Calculated properties

formula, space group, case, functional, remark, result
wurtzite AlN, -, "O(i), overall spin moment 0 μB when the defect charge is 0, 1 μB when it is -1", r²SCAN, one charge is never the lowest (negative U); such energies were too low in their lab check, "E_abs for electron photoemission to the conduction band from q = -1 (vertical) 4.08 eV; vertical optical emission energy, defect to valence band, charge -1 before capture 0.82 eV"
"gas-phase dissociation Mo(C4H6)(CO)2 → Mo(CO)2 + 1,3-C4H6", -, ligand: butadiene, CCSD(T)//ωB97X-D3(BJ), not checked against measurements; a ground state's spin is unsure, D_0 3.14 eV
a-In–Ga–Zn–O with cation ratio In:Ga:Zn = 1:2:1, -, metal with a share of the trapped electrons at interstitial H (charge -1; with two electrons trapped on metals), LAK on r2SCAN geometries, "such values missed their lab check, which had only other elements; a learned potential made the glass; some sites may ionize in a larger cell; most sites include a lasting rearrangement of the glass; most sites are probably less stable than at charge +1", mean abs(C_Q) of ¹¹⁵In over 27 sites where the atom is In 347 MHz; min abs(C_Q) for ¹¹⁵In over 27 sites where that atom is In 206 MHz; largest ¹¹⁵In NMR quadrupolar coupling magnitude C_Q among 27 sites where the atom in question is indium 532 MHz; 1σ spread in the magnitude of C_Q(¹¹⁵In) across 27 In sites 78 MHz; average absolute ¹¹⁵In quadrupole coupling constant C_Q for the 9 sites where In is bonded to 3 O 381 MHz; average absolute ¹¹⁵In quadrupole coupling constant C_Q for the 13 sites where In is bonded to 4 O 324 MHz
monoclinic HfO2, P2_1/c, "Ca(Hf)–S(O) pair, charge state +1, total spin 1/2, O site with CN = 3 (avg. O–Hf 2.08 Å), point group ≈ C1", r2SCAN on HSE06 geometries, this charge is never the stable one, net spin magnetization summed over all Ca sites 0.02 electrons; net spin magnetization summed over all Hf sites 0.01 electrons; net spin magnetization summed over all O sites 0.51 electrons; net spin magnetization summed over all S sites 0.46 electrons
C at the Σ19 (116)[1-10] symmetric tilt grain boundary in bcc W, -, "interstitial, 1.62 solute atoms per nm²", LAK + Landauer transport, the same calculation in r2SCAN missed its lab check on pure metals' clean boundaries; the functionals differ widely on the added resistance; may not be converged, solute-induced increase in specific grain boundary resistance -0.3 fΩ m²; RA product 1.27 fΩ m²; electron reflection coefficient R (mean) 49.6 %; specific Landauer conductance (per unit area) 0.3903 ×10¹⁵ S/m²
HfSiO4, I41/amd, "La on Hf's site next to Si on Hf's site, charge -1", r²SCAN, -, QTAIM charge of a single Si atom 4.0 Å away from the defect centre 3.19 e; QTAIM charge of a single O atom 4.1 Å away from the defect centre -1.49 e; QTAIM charge of a single Hf atom 5.1 Å away from the defect centre 2.71 e
gaseous SnH3Et, -, name: ethyltrihydridotin, binary-encounter-Bethe (BEB) theory on G0W0 levels//ωB97X-D3(BJ), not checked against measurements, total electron-impact ionization cross section at 12 eV 0.381 Å²; total electron-impact ionization cross section at 15 eV 1.93 Å²; total electron-impact ionization cross section at 20 eV 4.86 Å²; total electron-impact ionization cross section at 30 eV 8.72 Å²; total electron-impact ionization cross section at 50 eV 11.3 Å²; total electron-impact ionization cross section at 70 eV 11.5 Å²
α-cristobalite SiO2(101) with 4.9 single silanols per nm², -, "band of the O-H stretch of weakly hydrogen-bonded OH bonded to Si (one mode per cell) at the reacting site before the step O-SiH3* + H2O → O-SiH2(OH)* + H2 (earlier: SiH3(NiPr2) binds at O-H and loses NiPr2 as HNiPr2), 1.6 nm² cell", r2SCAN+rVV10, not checked against measurements, "integrated IR absorption intensity per cell, polarised along the surface normal 44 km/mol"
alpha-Al2O3, R-3c, "La on Al's site next to interstitial Cu, charge 0, spin 1/2, about C1 symmetry, nucleus: O with 4 Al at 1.85 to 1.99 Å, 2.4 Å from the atom with the most spin", DD-PBE0 on HSE06 geometries, this charge is never the stable one, isotropic ¹⁷O HFCC -70.7 MHz; electron–nuclear dipolar coupling constant T for ¹⁷O (A∥ = A_iso + 2T) -8.04 MHz; oxygen-17 quadrupole coupling constant (QCC) 2.47 MHz; net spin within the atom's Voronoi cell 0.056 electrons
[Ti(C6H4O2)2(OH)(H2O)]− in water, -, "octahedral, singlet, ligand bound by 4 phenolic O; ligand, in any protonation state: catecholate", ωB97M-V/SMD//B3LYP-D4 with 12 explicit outer waters, -, Σq_IAO(outer H2O) -0.17 e
amorphous In-Ga-Zn oxide (In:Ga:Zn = 1:3:2), -, "Ga atom (bonded to 6 O; 3.89 Å from the defect) at interstitial H (charge +1; as a hydroxyl; nearest metals Zn at 2.3 Å, In at 2.6 Å, Ga at 2.8 Å, Zn at 2.9 Å and Ga at 2.9 Å)", r²SCAN, such values missed their lab check; a learned potential made the glass; includes a lasting rearrangement of the glass, ⁷¹Ga quadrupole coupling C_Q (eQV_zz/h) 20.1 MHz; EFG tensor asymmetry 0.75
cubic RuAl, Pm-3m, "vacancy-assisted Cr migration, Ru-site substitutional–vacancy pair, vacancy also on the Ru site", PBEsol on r2SCAN geometries, not checked against measurements; an upper bound; activation energies built on it missed their lab check, "migration barrier in all three dimensions 2.30 eV; highest saddle-point energy for solute jumps, relative to the most stable solute–vacancy pair 2.13 eV"